Computed values

formula & symmetry & system & method & remark & result \\
\hline
monolayer MoSi₂N₄ contacted by Sn(101) & - & - & r2SCAN+rVV10 & - & Wad (unrelaxed) 0.294 J/m^2; interlayer distance 3.42 Å; contact work function 4.26 eV; vacuum-level shift ΔE_vac upon sheet adsorption -0.316 eV \\
cubic TbMg(110)/cubic BeSe(110) stack & - & - & r2SCAN+rVV10 & this method failed a lab check: work of separation & work of separation (WoS) 1.53 J/m^2 \\
Ba3Bi2TeO9 & P-3c1 & - & HSE06 & - & computed VBM–CBM gap 3.11 eV \\
hexagonal Ta₄GaC₃ & #194 & wavelength: 633, thickness: 10 & r²SCAN & - & minimum plasma energy over polarizations 3.51 eV; ratio of the two largest principal plasma energies (smaller/larger) 1; spectral reflectance at 633 nm 56 %; localized surface plasmon resonance quality factor −ε1/ε2 at 633 nm 0.00; lightness L* 81; redness (a*) -4 \\
hexagonal ScFeGe & #189 & - & r²SCAN & - & computed VBM–CBM gap 0.00 eV \\
cubic InP(110)/rhombohedral KErTe₂(101̄1) heterojunction & - & - & r2SCAN+rVV10 with HSE06 band edges & 4f levels left out & ΔEv (InP relative to KErTe₂) -0.282 eV; ΔEc (InP relative to KErTe₂) -0.547 eV \\
PtTeSe/MoSeS van der Waals heterostructure & - & - & r2SCAN+rVV10 with HSE06 band edges & - & ΔEc (PtTeSe relative to MoSeS) -0.182 eV \\
monoclinic HfTe₃(001)/cubic AlAs(110) stack & - & - & r2SCAN+rVV10 & - & minimum distance across the interface d_min 3.10 Å; interface dipole -0.621 eV \\